Calculated properties

1. NaSnBi (P63mc): HSE theoretical E_g 0.0 eV
2. YCu3Co4O12 (Im-3): r²SCAN theoretical E_g 0.5 eV